DFT results

We ran RPBE//r²SCAN+rVV10 on the reaction 1/2 O2(g) → O(surface) on initially bare Si0.5Ge0.5(100), with buckled dimers (p(2×2)), after adsorbing 13.1 O per nm² (1.23 nm² cell) (remark: r2SCAN+rVV10 missed its lab check on metals; a rebuilt layer, which a real surface needn't reach; one random arrangement of the alloy) and found that its mean reaction energy (from zero up to this coverage) is -3.57 eV and its mean reaction energy (from 9.8 per nm² up to this coverage) is -3.62 eV.

When an O atom (bonded to 1 In and 2 Ga; 3.02 Å from the defect) at interstitial H (charge -1; as a hydroxyl; nearest metals Ga at 2.4 Å, Zn at 2.6 Å, In at 3.0 Å, Ga at 3.1 Å and Ga at 3.5 Å) in amorphous In-Ga-Zn oxide (In:Ga:Zn = 1:2:1) is calculated with r2SCAN (remark: such values missed their lab check; a learned potential made the glass; it may ionize in a larger cell; metals trap two of the electrons, and in HSE06 such forms are almost never as stable as charge +1), the quadrupole coupling C_Q of ¹⁷O is 4.30 MHz and the field-gradient asymmetry η is 0.54.

We ran DD-r²SCAN + one-dimensional multiphonon theory with HSE06 coupling on a beryllium dopant on a gallium site complexed with a zinc dopant on a gallium site in wurtzite gallium nitride (net spin 1 μB at charge +1 and 0 μB at charge 0) (remark: one charge is never the lowest (negative U); other routes probably dominate; such values missed their lab check badly, and real capture can be far faster) and found that its direct multiphonon capture cross-section at 300 K (electron capture at charge +1) is 8.1e-21 cm².

We ran r²SCAN on PBEsol geometries on Y solute substituting for Nb at the screw dislocation with Burgers vector 1/2⟨111⟩ in niobium in #229 (Burgers vector 1/2⟨111⟩, line along ⟨111⟩, one defect per 8.5 Å of line) (remark: this method missed its lab check in other metals) and found that its binding energy to the dislocation (positive if they attract) is 0.37 eV.